Computed values

Compound; System; Method; Remark; Result
SiO2 on Si(001); "Si dangling bond (backed by three Si, a model of the Pb1 centre) with added OH (charge 0; 0.5 Å into the amorphous SiO2 from the interface; nearest its centre are O at 0.5 Å, H at 1.0 Å and Si at 1.3 Å) in a stack"; PBEsol on HSE06 geometries; "atoms' shifts narrowly missed their lab check; one small model of the interface"; "initial-state O 1s binding-energy shift caused by the defect (one atom 3.9 Å from the defect's centre) 0.00 eV; initial-state O 1s binding-energy shift caused by the defect (one atom 4.0 Å from the defect's centre) -0.01 eV; initial-state O 1s binding-energy shift caused by the defect (one atom 4.2 Å from the defect's centre) 0.01 eV; initial-state O 1s binding-energy shift caused by the defect (one atom 4.3 Å from the defect's centre) 0.13 eV; initial-state Si 2p binding-energy shift caused by the defect (one atom 4.5 Å from the defect's centre) 0.07 eV; initial-state Si 2p binding-energy shift caused by the defect (one atom 4.8 Å from the defect's centre) 0.00 eV"
HfO2/SiO2 bilayer on (110) silicon; "interstitial H (charge +1; 1.0 Å into the amorphous HfO2 from the SiO2/HfO2 interface nearest the channel's lower face; nearest its centre are H at 0.0 Å, O at 1.0 Å and O at 1.9 Å) in a stack"; PBEsol on HSE06 geometries; "atoms' shifts narrowly missed their lab check; one small model of the interface"; "initial-state O 1s binding-energy shift caused by the defect (one atom 1.0 Å from the defect's centre) 1.64 eV; initial-state O 1s binding-energy shift caused by the defect (one atom 1.9 Å from the defect's centre) 0.81 eV; initial-state Si 2p binding-energy shift caused by the defect (one atom 2.6 Å from the defect's centre) 0.46 eV; initial-state O 1s binding-energy shift caused by the defect (one atom 2.7 Å from the defect's centre) 0.25 eV; initial-state Hf 4f binding-energy shift caused by the defect (one atom 2.7 Å from the defect's centre) 0.49 eV; initial-state Hf 4f binding-energy shift caused by the defect (one atom 2.8 Å from the defect's centre) 0.68 eV"
amorphous HfO2 capacitor with TiN(001) electrodes and 5.2 excess O atoms per nm²; "O vacancy (4.2 Å into the amorphous HfO2 from the electrode's outer plane; nearest its centre are O at 2.0 Å, Hf at 2.1 Å and O at 2.2 Å) in a stack"; PBEsol on r2SCAN geometries; "atoms' shifts narrowly missed their lab check; one small model of the interface; the stack has a lower, rebuilt form; includes a wider rearrangement of the stack"; "initial-state O 1s binding-energy shift caused by the defect (one atom 2.0 Å from the defect's centre) -0.13 eV; initial-state Hf 4f binding-energy shift caused by the defect (one atom 2.1 Å from the defect's centre) 0.33 eV; initial-state O 1s binding-energy shift caused by the defect (one atom 2.2 Å from the defect's centre) 0.85 eV; initial-state Hf 4f binding-energy shift caused by the defect (one atom 2.6 Å from the defect's centre) 0.09 eV; initial-state O 1s binding-energy shift caused by the defect (one atom 2.7 Å from the defect's centre) 0.16 eV; initial-state O 1s binding-energy shift caused by the defect (one atom 2.8 Å from the defect's centre) -0.18 eV"
SiO2 on polar 4H-SiC surfaces; "C dangling bond (backed by three Si) (charge -1; 0.8 Å into the 4H-SiC from the interface at the C face (000-1) of 4H-SiC; nearest its centre are C at 0.0 Å, Si at 1.8 Å and Si at 1.8 Å) in a stack"; PBEsol on HSE06 geometries; "atoms' shifts narrowly missed their lab check; one small model of the interface"; "initial-state O 1s binding-energy shift caused by the defect (one atom 3.1 Å from the defect's centre, the higher in value of 2 sorts there) -0.58 eV; initial-state Si 2p binding-energy shift caused by the defect (one atom 3.4 Å from the defect's centre, the lower in value of 2 sorts there) -0.57 eV; initial-state Si 2p binding-energy shift caused by the defect (one atom 3.4 Å from the defect's centre, the higher in value of 2 sorts there) -0.50 eV"
amorphous SiO2 with a monoclinic HfO2(001) overlayer; "O vacancy with added 2 H (charge +4; 0.9 Å into the amorphous SiO2 from the interface; nearest its centre are H at 1.0 Å, O at 1.5 Å and O at 1.8 Å) in a stack"; PBEsol on HSE06 geometries; "atoms' shifts narrowly missed their lab check; one small model of the interface; includes a wider rearrangement of the stack; atoms move off their sites; the passivant doesn't stay bonded at the defect; the defect has rebonded away from its first site"; "initial-state O 1s binding-energy shift caused by the defect (one atom 4.4 Å from the defect's centre) 0.48 eV; initial-state O 1s binding-energy shift caused by the defect (one atom 4.5 Å from the defect's centre) 1.40 eV; initial-state O 1s binding-energy shift caused by the defect (mean over 2 atoms 4.6 Å from the defect's centre) 1.14 eV; initial-state Si 2p binding-energy shift caused by the defect (one atom 4.6 Å from the defect's centre) 1.79 eV; initial-state O 1s binding-energy shift caused by the defect (mean over 2 atoms 4.7 Å from the defect's centre) 1.46 eV; initial-state Si 2p binding-energy shift caused by the defect (one atom 4.7 Å from the defect's centre) 1.84 eV"
amorphous SiO2 on amorphous InGaZnO4; "O vacancy with added N (charge +4; spin moment 1 μB; 0.4 Å into the amorphous SiO2 from the interface; nearest its centre are N at 0.0 Å, O at 1.1 Å and In at 2.7 Å) in a stack"; PBEsol on HSE06 geometries; "atoms' shifts narrowly missed their lab check; one small model of the interface; includes a wider rearrangement of the stack; atoms move off their sites; the passivant doesn't stay bonded at the defect"; "initial-state O 1s binding-energy shift caused by the defect (one atom 3.7 Å from the defect's centre) 0.59 eV; initial-state Si 2p binding-energy shift caused by the defect (one atom 3.7 Å from the defect's centre) 1.21 eV; initial-state O 1s binding-energy shift caused by the defect (one atom 3.8 Å from the defect's centre) 1.29 eV; initial-state Si 2p binding-energy shift caused by the defect (one atom 3.8 Å from the defect's centre) 1.23 eV"
amorphous ZrO2/amorphous Al2O3 heterostructure; "O vacancy (charge +2; 3.1 Å into the amorphous Al2O3 from the interface; nearest its centre are O at 1.2 Å, Al at 1.7 Å and Al at 1.9 Å) in a stack"; PBEsol on HSE06 geometries; "atoms' shifts narrowly missed their lab check; one small model of the interface; includes a wider rearrangement of the stack; atoms move off their sites; the defect has rebonded away from its first site"; "initial-state O 1s binding-energy shift caused by the defect (one atom 1.2 Å from the defect's centre) 1.15 eV; initial-state Al 2p binding-energy shift caused by the defect (one atom 1.7 Å from the defect's centre) 1.08 eV; initial-state Al 2p binding-energy shift caused by the defect (one atom 1.9 Å from the defect's centre) 0.38 eV; initial-state O 1s binding-energy shift caused by the defect (one atom 2.4 Å from the defect's centre, the lower in value of 2 sorts there) 0.85 eV; initial-state O 1s binding-energy shift caused by the defect (one atom 2.4 Å from the defect's centre, the higher in value of 2 sorts there) 0.91 eV; initial-state O 1s binding-energy shift caused by the defect (one atom 2.5 Å from the defect's centre) 0.52 eV"
amorphous Al2O3 on amorphous In3GaZn2O8; "O vacancy (charge 0; 4.2 Å into the amorphous Al2O3 from the interface; nearest its centre are Al at 1.5 Å, Al at 1.7 Å and Al at 2.3 Å) in a stack"; PBEsol on HSE06 geometries; "atoms' shifts narrowly missed their lab check; one small model of the interface"; "initial-state O 1s binding-energy shift caused by the defect (one atom 3.1 Å from the defect's centre, the lower in value of 2 sorts there) -0.14 eV; initial-state O 1s binding-energy shift caused by the defect (one atom 3.1 Å from the defect's centre, the higher in value of 2 sorts there) 0.19 eV; initial-state Al 2p binding-energy shift caused by the defect (mean over 2 atoms 3.2 Å from the defect's centre, the lower in value of 2 sorts there) 0.08 eV; initial-state Al 2p binding-energy shift caused by the defect (one atom 3.2 Å from the defect's centre, the higher in value of 2 sorts there) 0.68 eV"